crystal	space group	system	theory	remark	result
corundum (aluminium oxide)	-	C_Al–Ga_Al pair, charge +3, C1 symmetry, local vibrational mode: the highest of 3	r2SCAN meta-GGA	its lab check passed, but had no case like this	harmonic wavenumber 1412 cm-1; harmonic wavenumber (¹³C in place of ¹²C at the defect's C) 1371 cm-1; harmonic wavenumber (¹⁸O in place of ¹⁶O at an O 1.29 Å from the defect's C) 1401 cm-1
Si0.5Ge0.5(100) dimer row with OH on Si and H on Ge in every dimer, alternating side to side	-	band of the Si-O stretch of OH bonded to Si (mixed with the motion of the slab's own bonds; bend of OH bonded to Si; 2 modes per cell) at the reacting site after the step O-H* + HfCl4 → O-HfCl3* + HCl, 1.2 nm² supercell	rev-vdW-DF2	one random arrangement of the alloy; the product may have lower forms	harmonic wavenumber (intensity-weighted mean) 866 cm-1
pristine Mo(110)	-	band of the C-C stretch of CH2 bonded to C and Ru (mixed with the C-C stretch of CH3 bonded to C; one mode per cell) at the reacting site after the step Ru(dmbd)(CO)3 → Ru(dmbd)(CO)2* + CO* (dmbd = 2,3-dimethylbutadiene), 1.1 nm² supercell	DFT (PBEsol)	such values missed their lab check in r2SCAN+rVV10; the product may have lower forms	harmonic wavenumber 1270 cm-1
pristine Ru(0001)	-	band of the rock of CH3 bonded to Al (the higher in wavenumber of 2 such; one mode per cell) at the reacting site after the step AlMe2(OiPr) → AlMe(OiPr)* + Me*, 1.0 nm² supercell	rev-vdW-DF2	such values missed their lab check in r2SCAN+rVV10; the product may have lower forms	harmonic wavenumber 657 cm-1
OH-terminated Si(111) (one OH per surface Si atom)	-	band of the antisymmetric Mo-O stretch of O bonded to Mo (mixed with the bend of OH bonded to Si; one mode per cell) at the reacting site after the step O-H* + MoO2Cl2 → O-MoO2Cl* + HCl, 1.2 nm² supercell	r2SCAN+rVV10	an idealized termination; the product may have lower forms	harmonic wavenumber 951 cm-1
amorphous SiO2 slab bearing 4.1 OH per square nanometer of surface	-	band of the Si-O stretch of OH bonded to Mo and Si (one mode per cell) at the reacting site before the step O-H* + O-MoCl4* → (O)2MoCl3* + HCl (earlier: MoCl5 binds at O-H and loses Cl as HCl), 1.5 nm² supercell	rev-vdW-DF2	such values missed their lab check in r2SCAN+rVV10; one small patch, and a learned potential made the glass; less sure, as it couples to atoms that were held	harmonic wavenumber 813 cm-1
rhombohedral lanthanum aluminum oxide	-	H_i–H_i pair, charge +2, Ci symmetry, local vibrational mode: the 2nd highest of 5, shared by the defect's H and H	PBEsol at r2SCAN's lattice	-	harmonic wavenumber 3113 cm-1
β-Si3N4(0001) surface terminated with 6.0 NH2 and 6.0 NH per nm²	-	band of the N-H stretch of weakly hydrogen-bonded NH bonded to two Si (3 modes per cell) at the reacting site before the step N-H* + HfCl4 → N-HfCl3* + HCl, 1.5 nm² supercell	DFT (PBEsol)	such values missed their lab check in r2SCAN+rVV10	harmonic wavenumber (intensity-weighted mean) 3162 cm-1
hafnium dioxide	Pca2_1	Mg_Hf–N_O pair, charge +2, at a 3-fold site of O, C1 symmetry, local vibrational mode: the 2nd highest of 2, an asymmetric O-N-O stretch	r2SCAN meta-GGA	its lab check passed, but had no case like this	harmonic wavenumber 917 cm-1; harmonic wavenumber (¹⁵N in place of ¹⁴N at the defect's N) 899 cm-1
hydroxylated m-ZrO2(001) surface at a bridging OH coverage of 7.5 nm⁻²	-	band of the Mo-O stretch of O bonded to Mo and Zr (one mode per cell) at the reacting site after the step O-H* + MoO2Cl2 → O-MoO2Cl* + HCl, 1.1 nm² supercell	DFT (PBEsol)	such values missed their lab check in r2SCAN+rVV10; the product may have lower forms	harmonic wavenumber 858 cm-1
wurtzite gallium mononitride	-	P_N–F_i pair, charge -1, Cs symmetry, local vibrational mode: the highest of 9, mostly of atoms other than the defect's F	RPBE at r2SCAN's lattice	the structure may be metastable in r2SCAN	harmonic wavenumber 797 cm-1
Ge(110) surface with all other sites capped by H	-	loss peak (mostly the Ge-H stretch of GeH bonded to three Ge; the higher in wavenumber of 2 such) in the infrared difference spectrum (after less before, reacting groups only, field normal to the surface, 20 cm-1 line width) of the step B2H6(g) → BH3* + BH3(g) (at two bonded surface atoms (bare Ge and bare Ge)), 1.4 nm² supercell	r2SCAN+rVV10	the product may have lower forms	harmonic wavenumber 2051 cm-1
wurtzite zinc monoxide	P6_3mc	Li_Zn–Li_i pair, charge 0, Cs symmetry, local vibrational mode: the 5th highest of 8, shared by the defect's Li and Li, in a phonon gap	r2SCAN meta-GGA	its lab check passed, but had no case like this; the structure may be metastable in r2SCAN	harmonic wavenumber 352 cm-1; harmonic wavenumber (⁶Li in place of ⁷Li at both of the defect's Li) 362 cm-1
amorphous InGaZnO4 slab bearing 6.9 OH per square nanometer of surface	-	band of the Mo-O stretch of OH bonded to Mo (mixed with the bend of OH bonded to Ga; Mo-O stretch of O bonded to Ga and Mo; one mode per cell) at the reacting site after the step O-MoO2Cl* + H2O → O-MoO2(OH)* + HCl (earlier: MoO2Cl2 binds at O-H and loses Cl as HCl), 1.2 nm² supercell	rev-vdW-DF2	such values missed their lab check in r2SCAN+rVV10; one small patch, and a learned potential made the glass; the product may have lower forms	harmonic wavenumber 786 cm-1
pristine Rh(111)	-	band of the in-plane vibration of H bonded to three Rh (the higher in wavenumber of 2 such; one mode per cell) at the reacting site before the step NMe2* + H* → HNMe2 (earlier: HNMe2 dissociates at a bond to H), 1.0 nm² supercell	rev-vdW-DF2	such values missed their lab check in r2SCAN+rVV10	harmonic wavenumber 810 cm-1
bare Au(111)	-	band of the rock of CH3 bonded to N (the 3rd highest in wavenumber of 4 such; one mode per cell) at the reacting site after the step SiMe3(NMe2) → SiMe3* + NMe2*, 1.2 nm² cell	rev-vdW-DF2	such values missed their lab check in r2SCAN+rVV10; the real surface's full reconstruction is left out; the product may have lower forms	harmonic wavenumber 1053 cm-1